Computed values

At the rVV10 level, vanadium(IV) sulfide (R3m) (uniaxial [1-100] strain of -1.2%) shows a net magnetic moment μ of 0.29 μB/atom.